1. tetragonal B3N2P (#119), ε_biax = +2% in the (100) plane: GFN1-xTB (tight binding) energy relative to the unstrained cell 12.97 meV/atom, mean in-plane stress, positive in tension 12.88 GPa
2. tetragonal PtS (#131), ε_biax = -3% in the (001) plane, all other strains zero: GFN1-xTB (tight binding) (remark: doubtful: it relaxed to a cell whose proportions differ from the given one's by over 8%) energy relative to the unstrained cell 26.80 meV/atom, mean in-plane stress, positive in tension -8.242 GPa
3. orthorhombic SiS2 (#72), +3.6% [100] uniaxial strain, lateral dimensions fixed: r2SCAN+rVV10 energy relative to the unstrained cell 1.066 meV/atom, uniaxial stress, positive in tension 0.438 GPa
4. cubic Mg2Si (#225), [001] axis strained uniaxially by -3%: WC energy relative to the unstrained cell 7.167 meV/atom, uniaxial stress, positive in tension -3.543 GPa
5. cubic Na2O (#225), -3% [001] uniaxial strain, lateral dimensions fixed: DFT-PBEsol energy relative to the unstrained cell 4.445 meV/atom, uniaxial stress, positive in tension -3.356 GPa
6. hexagonal VB2, +1.5% [11-20] uniaxial strain, lateral dimensions fixed: PET-OMAD-S (machine-learned potential) energy relative to the unstrained cell 3.559 meV/atom, uniaxial stress, positive in tension 9.605 GPa
7. B1 LiCl, ε_biax = +2.4% in the (001) plane: PET-OMat-S (machine-learned potential) energy relative to the unstrained cell 2.958 meV/atom, mean in-plane stress, positive in tension 1.087 GPa
8. trigonal AlBN2 (#156), ε_biax = -1.2% in the (10-10) plane: PET-OMat-S (machine-learned potential) energy relative to the unstrained cell 4.075 meV/atom, mean in-plane stress, positive in tension -6.329 GPa